AgScO$_2$ (silver scandium oxide) (space group P6$_3$/mmc) was studied in r2SCAN, where its V/N equals 13.8 Å3/atom.

Within r²SCAN+rVV10, Ag$_2$MgSnTe$_4$ (silver magnesium tin telluride) (space group I-42m) is found to have a lattice thermal conductivity κ$_a$ at 300 K from r2SCAN BTE calculations of 1.07 W m⁻¹ K⁻¹, a component of the lattice thermal conductivity tensor along b at 300 K (DFT-r2SCAN, BTE) of 1.07 W m⁻¹ K⁻¹, a c-axis κ$_{lat}$ at 300 K from first-principles Boltzmann transport (r²SCAN) of 0.84 W m⁻¹ K⁻¹, a thermal-conductivity-weighted median phonon mean free path at 300 K from r2SCAN BTE calculations of 23.5 nm, an average lattice thermal conductivity κ$_L$ at 300 K without isotope scattering (Boltzmann transport equation, r2SCAN) of 1.00 W m⁻¹ K⁻¹ and a four-phonon scattering fraction for heat-carrying modes at 300 K from the Boltzmann transport equation with r2SCAN of 32.3 %.